Relaxed structures from a DFT study of O on As's site at the As core of the 30° Shockley partial in BAs (F-43m)

They can include metastable forms and reference structures, such as a clean host or a free molecule. Learned potentials proposed many of the starting structures, and made any amorphous part.

The defect in the dipole's cell (As287B288O, charge +1), relaxed in r2SCAN:
576
Lattice="18.0959 -16.6167 0.8433 17.1672 16.6167 -0.6945 0 0 13.5337" pbc="T T T"
As 10.553 7.943 -0.275
B 12.525 8.631 -0.175
B 24.255 8.651 -0.203
As 12.542 10.717 -0.15
B 14.562 3.093 -0.072
B 20.445 3.109 -0.051
As 14.516 5.169 -0.125
As 20.397 5.18 -0.095
B 16.475 5.858 -0.098
B 22.337 5.879 -0.136
As 16.457 7.933 -0.108
As 22.314 7.943 -0.142
B 18.412 8.618 -0.1
As 18.415 10.691 -0.072
B 14.516 11.395 -0.087
B 20.364 11.376 -0.085
As 18.509 2.413 -0.029
As 20.378 13.444 -0.013
As 14.566 13.473 -0.013
B 16.536 14.165 0.012
As 10.693 -0.403 0.064
B 10.886 -2.458 0.236
B 22.658 -2.411 0.22
As 24.712 -5.86 0.376
B 9.005 -5.207 0.415
As 8.96 -3.138 0.433
As 26.688 -3.02 0.42
As 7.073 -5.919 0.514
B 26.683 -5.134 0.468
B 5.141 -2.502 0.655
B 28.707 -2.375 0.773
As 5.269 -0.421 0.778
B 3.376 0.332 0.83
As 34.766 -0.357 0.979
B 32.852 0.353 1.027
As 3.567 2.414 1.009
B 5.584 3.055 1.062
As 5.611 5.153 1.146
As 28.856 -0.295 1.159
B 29.117 3.189 1.302
As 29.139 5.241 1.332
B 7.587 5.838 1.306
B 25.253 5.917 1.447
B 9.566 8.654 1.383
As 9.619 2.349 1.482
As 27.183 2.525 1.491
B 11.589 3.076 1.548
As 11.555 5.159 1.484
As 23.321 5.196 1.542
B 13.521 5.858 1.549
As 13.51 7.939 1.533
As 25.237 7.965 1.455
As 15.569 2.41 1.641
As 21.435 2.421 1.642
B 17.516 3.1 1.648
B 23.362 3.128 1.582
As 17.466 5.172 1.603
B 19.413 5.861 1.596
As 19.39 7.93 1.588
B 15.475 8.625 1.579
B 21.336 8.617 1.563
As 15.487 10.703 1.608
As 21.329 10.678 1.589
B 17.448 11.389 1.629
As 13.726 -0.362 1.741
B 15.665 0.338 1.729
B 21.535 0.347 1.724
As 17.484 13.466 1.699
B 19.434 14.158 1.694
B 17.753 -13.477 1.85
As 19.6 -0.35 1.752
As 25.401 -0.296 1.75
B 9.761 0.294 1.81
As 15.795 -14.172 1.863
As 17.803 -11.403 1.913
B 19.767 -10.719 1.927
B 15.868 -7.945 1.947
As 15.85 -5.875 1.931
B 17.799 -5.188 1.919
As 11.896 -3.134 1.921
As 17.751 -3.115 1.864
B 13.827 -2.432 1.862
B 19.699 -2.424 1.863
B 13.917 -10.695 1.963
As 13.919 -8.63 1.98
As 19.784 -8.642 1.951
B 21.749 -7.959 1.991
As 21.741 -5.878 1.971
B 11.938 -5.202 1.977
B 23.703 -5.178 2.033
As 23.669 -3.097 1.961
B 25.621 -2.359 2.02
As 25.697 -8.674 2.131
B 10.02 -7.968 2.069
As 10.003 -5.916 2.068
As 27.676 -5.86 2.203
B 6.104 -5.264 2.238
B 8.03 -2.566 2.201
B 27.169 0.572 2.177
As 6.099 -3.219 2.294
B 29.661 -5.196 2.373
As 29.704 -3.114 2.453
B 31.705 -2.441 2.528
As 8.011 -0.562 2.529
As 2.381 -0.364 2.507
B 6.205 0.316 2.493
B 0.464 0.347 2.553
As 31.903 -0.355 2.703
B 30.025 0.352 2.787
As 6.526 2.379 2.79
As 30.082 2.456 2.937
As 8.573 5.132 3.049
B 28.167 5.937 3.043
B 8.566 3.025 3.082
B 26.211 3.291 3.143
As 26.207 5.296 3.138
B 10.55 5.849 3.141
As 10.551 7.948 3.11
B 22.342 5.872 3.247
As 22.318 7.934 3.241
B 12.524 8.634 3.211
B 24.264 8.621 3.181
As 12.539 10.722 3.237
As 12.626 2.402 3.28
As 24.328 2.459 3.279
B 14.575 3.103 3.311
B 20.45 3.105 3.331
As 14.524 5.176 3.259
As 20.401 5.176 3.288
B 16.48 5.863 3.285
As 16.46 7.937 3.275
B 18.415 8.623 3.283
As 18.42 10.695 3.311
B 14.514 11.398 3.302
B 20.37 11.381 3.296
As 16.664 -0.352 3.444
B 12.787 0.331 3.427
B 18.606 0.339 3.431
B 24.365 0.368 3.388
As 18.512 2.412 3.352
As 14.56 13.477 3.38
As 20.393 13.453 3.358
B 16.532 14.167 3.405
As 18.709 -14.179 3.531
B 20.689 -13.487 3.549
B 16.757 -2.425 3.54
As 10.891 -0.386 3.482
As 22.48 -0.339 3.453
B 14.85 -13.464 3.579
As 14.883 -11.393 3.636
As 20.741 -11.413 3.619
B 16.835 -10.709 3.614
As 16.845 -8.636 3.635
B 18.801 -7.952 3.638
As 18.787 -5.878 3.621
B 14.865 -5.187 3.62
B 20.743 -5.191 3.642
As 14.817 -3.117 3.564
As 20.696 -3.116 3.582
B 10.931 -2.469 3.625
B 22.644 -2.41 3.606
B 22.721 -10.746 3.674
As 22.739 -8.655 3.696
B 12.942 -7.942 3.681
As 12.921 -5.879 3.666
As 10.997 -8.628 3.752
B 24.71 -7.961 3.79
As 24.714 -5.861 3.757
B 9.048 -5.297 3.799
B 26.688 -5.141 3.848
As 9.042 -3.276 3.804
As 26.702 -3.035 3.796
As 7.089 -5.945 3.895
B 5.165 -2.477 4.012
B 27.228 0.567 4.004
B 28.733 -2.392 4.136
As 5.223 -0.378 4.152
B 3.34 0.348 4.225
As 34.756 -0.356 4.392
As 28.986 -0.319 4.424
B 32.83 0.352 4.44
As 3.55 2.43 4.401
B 5.556 3.104 4.473
As 5.599 5.182 4.543
As 27.214 2.517 4.724
B 29.134 3.2 4.651
As 29.144 5.249 4.706
B 7.583 5.851 4.695
B 9.565 8.659 4.769
As 9.65 2.367 4.857
B 11.61 3.092 4.927
As 11.565 5.17 4.865
As 23.32 5.199 4.936
B 13.529 5.865 4.931
B 25.252 5.92 4.863
As 13.516 7.944 4.916
As 25.238 7.968 4.866
B 21.342 8.623 4.943
As 25.525 -0.281 5.012
As 15.578 2.414 5.027
As 21.432 2.421 5.034
B 17.523 3.104 5.031
B 23.357 3.131 4.974
As 17.47 5.176 4.985
B 19.418 5.865 4.978
As 19.395 7.935 4.97
B 15.48 8.628 4.962
As 15.493 10.704 4.991
As 21.34 10.687 4.967
B 17.455 11.391 5.011
As 8.095 -0.555 5.134
As 13.758 -0.358 5.148
As 19.591 -0.351 5.149
B 9.912 0.317 5.144
B 15.686 0.34 5.126
B 21.516 0.347 5.128
As 17.5 13.466 5.08
B 19.457 14.161 5.073
B 17.751 -13.477 5.24
As 17.75 -3.116 5.247
B 19.696 -2.425 5.249
As 15.79 -14.172 5.255
As 17.802 -11.403 5.299
B 13.92 -10.691 5.343
B 19.767 -10.719 5.313
As 19.784 -8.641 5.335
B 15.868 -7.944 5.33
As 15.849 -5.875 5.314
B 17.798 -5.188 5.302
As 11.912 -3.137 5.319
As 23.681 -3.085 5.339
B 13.839 -2.431 5.253
As 13.92 -8.628 5.363
B 21.751 -7.958 5.374
As 21.745 -5.874 5.353
B 11.945 -5.205 5.37
B 23.709 -5.171 5.413
B 25.646 -2.347 5.383
As 25.695 -8.666 5.517
B 10.023 -7.968 5.476
As 10.012 -5.919 5.485
B 8.068 -2.557 5.482
As 27.673 -5.855 5.59
B 6.117 -5.249 5.607
As 6.128 -3.196 5.651
B 29.655 -5.189 5.763
As 29.691 -3.102 5.848
B 6.351 0.314 5.814
B 31.685 -2.432 5.92
As 2.402 -0.364 5.903
B 0.489 0.348 5.944
As 31.809 -0.34 6.118
B 29.856 0.386 6.207
As 6.56 2.38 6.158
As 30.033 2.471 6.327
As 8.581 5.138 6.427
B 28.175 5.92 6.43
B 8.585 3.031 6.457
B 26.272 3.122 6.516
As 26.242 5.206 6.517
B 10.556 5.853 6.522
As 10.554 7.95 6.492
As 14.528 5.18 6.642
B 22.34 5.883 6.631
As 22.32 7.948 6.625
B 12.527 8.635 6.592
B 24.261 8.657 6.564
As 12.544 10.72 6.617
B 24.513 0.38 6.738
As 12.629 2.407 6.664
As 18.513 2.415 6.737
As 24.35 2.442 6.655
B 14.58 3.106 6.695
B 20.448 3.112 6.716
As 20.401 5.183 6.672
B 16.484 5.867 6.668
As 16.465 7.941 6.659
B 18.42 8.627 6.666
As 18.429 10.701 6.694
B 14.518 11.398 6.68
B 20.383 11.389 6.677
As 20.422 13.462 6.738
As 16.681 -0.351 6.83
As 22.558 -0.339 6.815
B 12.767 0.336 6.82
B 18.605 0.341 6.818
As 14.568 13.475 6.754
B 16.539 14.167 6.779
As 18.715 -14.178 6.919
B 20.687 -13.483 6.942
B 16.763 -2.425 6.925
As 10.843 -0.375 6.866
B 14.828 -13.47 6.968
As 14.875 -11.395 7.021
As 20.741 -11.409 7.007
B 16.831 -10.711 7
As 16.844 -8.636 7.02
B 18.802 -7.952 7.023
As 18.788 -5.876 7.005
B 14.867 -5.19 7.006
B 20.746 -5.19 7.026
As 14.825 -3.12 6.951
As 20.702 -3.112 6.964
B 10.929 -2.445 7.005
B 22.657 -2.411 6.986
B 22.717 -10.731 7.067
As 10.996 -8.638 7.146
As 22.737 -8.647 7.085
B 12.942 -7.948 7.068
As 12.924 -5.883 7.055
As 24.711 -5.857 7.142
B 24.709 -7.955 7.176
B 9.028 -5.207 7.188
B 26.682 -5.133 7.235
As 9.01 -3.14 7.197
As 26.687 -3.019 7.187
As 7.089 -5.91 7.279
B 5.213 -2.474 7.391
B 28.706 -2.374 7.541
As 5.378 -0.393 7.518
B 3.436 0.333 7.588
As 34.772 -0.355 7.755
B 32.856 0.354 7.8
As 3.571 2.42 7.777
B 5.567 3.094 7.849
As 28.854 -0.294 7.927
As 5.606 5.176 7.923
B 29.116 3.191 8.07
As 29.139 5.243 8.102
B 7.586 5.852 8.074
As 9.643 2.368 8.233
As 11.566 5.172 8.248
B 25.254 5.926 8.217
As 25.238 7.979 8.227
B 9.567 8.659 8.15
As 27.183 2.526 8.259
B 11.606 3.095 8.308
B 23.363 3.132 8.35
As 23.323 5.201 8.31
B 13.53 5.868 8.314
As 13.516 7.947 8.3
B 15.481 8.631 8.345
B 21.344 8.63 8.328
As 15.582 2.415 8.41
As 21.436 2.423 8.409
B 17.525 3.106 8.416
As 17.472 5.179 8.37
B 19.419 5.868 8.363
As 19.397 7.938 8.355
As 15.493 10.708 8.374
As 21.346 10.694 8.354
B 17.456 11.395 8.393
B 19.459 14.161 8.448
As 13.786 -0.356 8.513
As 19.601 -0.349 8.52
As 25.4 -0.295 8.517
B 9.851 0.322 8.516
B 15.704 0.342 8.501
B 21.535 0.349 8.491
As 17.5 13.471 8.457
As 15.797 -14.171 8.633
B 17.755 -13.477 8.622
As 17.753 -3.114 8.632
B 13.842 -2.429 8.632
B 19.7 -2.424 8.631
As 17.804 -11.403 8.683
B 13.917 -10.694 8.732
B 19.768 -10.72 8.7
As 13.919 -8.629 8.749
As 19.785 -8.643 8.721
B 15.869 -7.944 8.716
As 15.85 -5.874 8.7
As 21.742 -5.879 8.741
B 17.8 -5.187 8.687
As 11.909 -3.131 8.697
As 23.668 -3.096 8.729
B 21.75 -7.961 8.764
B 11.942 -5.195 8.751
B 23.703 -5.178 8.801
B 25.62 -2.359 8.787
As 25.697 -8.665 8.899
B 10.015 -7.938 8.853
As 9.996 -5.87 8.87
B 8.067 -2.481 8.949
B 27.167 0.572 8.944
As 27.677 -5.857 8.97
B 6.124 -5.236 8.997
B 29.661 -5.194 9.14
As 6.144 -3.185 9.052
As 29.705 -3.112 9.219
B 31.706 -2.44 9.294
As 2.438 -0.364 9.276
B 0.499 0.344 9.319
B 6.322 0.319 9.262
As 8.166 -0.48 9.359
As 31.902 -0.354 9.47
B 30.024 0.351 9.553
As 6.543 2.379 9.55
As 30.083 2.455 9.704
B 8.567 3.037 9.824
As 8.577 5.139 9.808
B 28.166 5.943 9.811
B 26.211 3.293 9.91
As 26.207 5.3 9.906
B 10.552 5.852 9.904
As 10.553 7.95 9.876
B 24.267 8.646 9.95
As 12.636 2.403 10.042
As 24.328 2.461 10.046
As 14.527 5.18 10.025
B 22.345 5.881 10.014
As 16.462 7.939 10.041
As 22.322 7.946 10.008
B 12.525 8.636 9.977
B 18.416 8.625 10.049
As 12.541 10.723 10.003
As 18.514 2.415 10.122
B 14.582 3.109 10.077
B 20.453 3.109 10.099
As 20.403 5.181 10.055
B 16.482 5.866 10.052
As 18.422 10.697 10.075
B 14.517 11.399 10.067
B 20.372 11.384 10.059
As 14.565 13.477 10.143
As 20.399 13.452 10.115
As 10.949 -0.368 10.178
As 16.673 -0.35 10.22
As 22.48 -0.338 10.221
B 12.845 0.339 10.185
B 18.612 0.341 10.205
B 24.365 0.369 10.156
B 16.54 14.166 10.166
As 18.72 -14.182 10.301
B 14.851 -13.464 10.347
B 20.701 -13.496 10.326
As 14.82 -3.115 10.336
B 16.761 -2.424 10.311
As 14.884 -11.393 10.404
As 20.747 -11.42 10.391
B 16.836 -10.709 10.382
As 16.846 -8.636 10.403
B 18.802 -7.952 10.407
As 12.921 -5.874 10.437
As 18.787 -5.877 10.389
B 14.866 -5.186 10.39
B 20.743 -5.191 10.411
As 20.697 -3.116 10.35
B 10.928 -2.441 10.384
B 22.644 -2.409 10.374
B 22.727 -10.754 10.459
As 22.742 -8.66 10.473
As 10.994 -8.62 10.523
B 12.942 -7.938 10.451
As 24.714 -5.862 10.526
B 24.711 -7.961 10.561
B 9.026 -5.184 10.608
B 26.688 -5.141 10.616
As 8.989 -3.102 10.649
As 26.702 -3.035 10.564
As 7.092 -5.91 10.669
B 5.17 -2.489 10.76
B 27.227 0.567 10.771
B 28.733 -2.392 10.902
As 5.329 -0.418 10.922
B 3.421 0.326 11.004
As 34.766 -0.357 11.151
As 28.985 -0.319 11.19
B 32.836 0.351 11.201
As 3.579 2.41 11.173
B 5.593 3.048 11.266
As 5.616 5.146 11.326
B 29.135 3.198 11.416
As 27.214 2.517 11.489
As 29.145 5.246 11.469
B 7.589 5.841 11.464
B 9.565 8.656 11.536
As 9.596 2.345 11.59
As 11.553 5.156 11.629
B 25.251 5.925 11.629
As 25.236 7.975 11.631
B 11.596 3.066 11.688
B 23.357 3.133 11.741
As 23.32 5.201 11.702
B 13.522 5.854 11.696
B 19.415 5.864 11.746
As 13.511 7.937 11.683
As 19.392 7.933 11.737
B 15.477 8.623 11.728
B 21.337 8.624 11.711
As 21.331 10.687 11.737
As 25.525 -0.281 11.778
B 9.941 0.336 11.756
As 15.573 2.412 11.796
As 21.432 2.422 11.801
B 17.519 3.102 11.8
As 17.468 5.175 11.753
As 15.491 10.701 11.757
B 17.452 11.387 11.777
As 17.497 13.463 11.843
B 19.454 14.153 11.837
As 13.746 -0.358 11.919
As 19.592 -0.35 11.921
B 15.68 0.34 11.904
B 21.517 0.348 11.898
As 15.793 -14.173 12.02
B 17.755 -13.479 12.006
As 17.751 -3.115 12.017
B 13.832 -2.43 12.023
B 19.696 -2.424 12.018
As 17.804 -11.405 12.065
B 13.92 -10.691 12.109
B 19.769 -10.722 12.081
As 13.921 -8.628 12.129
As 19.786 -8.643 12.102
B 21.752 -7.959 12.145
B 15.869 -7.943 12.097
As 15.85 -5.874 12.081
As 21.745 -5.875 12.122
B 11.938 -5.194 12.138
B 17.799 -5.187 12.07
As 11.896 -3.124 12.081
As 23.682 -3.085 12.107
B 25.646 -2.347 12.15
B 10.017 -7.952 12.24
As 9.999 -5.895 12.25
B 23.71 -5.172 12.181
As 25.697 -8.673 12.285
As 27.674 -5.857 12.357
B 6.106 -5.244 12.381
As 6.063 -3.198 12.445
B 7.871 -2.24 12.447
B 29.655 -5.19 12.529
As 29.692 -3.103 12.614
B 31.688 -2.433 12.684
O 7.665 -0.83 12.663
As 2.407 -0.371 12.657
B 6.491 -0.01 12.657
B 0.495 0.345 12.699
As 31.81 -0.341 12.88
As 6.62 2.243 12.94
B 29.857 0.385 12.97
As 30.033 2.469 13.091
B 8.582 3.005 13.227
As 8.583 5.118 13.194
B 28.177 5.914 13.189
B 26.272 3.12 13.281
As 26.242 5.204 13.281
B 10.552 5.843 13.289
As 12.599 2.394 13.429
As 24.35 2.441 13.421
B 24.514 0.38 13.505
As 16.67 -0.352 13.603
As 22.56 -0.339 13.582
B 12.681 0.325 13.566
B 18.599 0.34 13.589
As 18.72 -14.181 13.682
B 14.828 -13.47 13.732
B 20.696 -13.491 13.704
As 14.819 -3.119 13.717
As 20.703 -3.112 13.731
B 16.758 -2.425 13.693
As 14.875 -11.396 13.787
As 20.746 -11.416 13.772
B 16.831 -10.712 13.764
B 22.723 -10.743 13.832
As 16.844 -8.637 13.785
B 18.802 -7.952 13.788
B 12.942 -7.948 13.832
As 12.923 -5.882 13.816
As 18.788 -5.876 13.771
B 14.866 -5.19 13.771
B 20.746 -5.189 13.792
As 22.74 -8.654 13.851
As 10.998 -8.647 13.9
B 24.71 -7.96 13.943
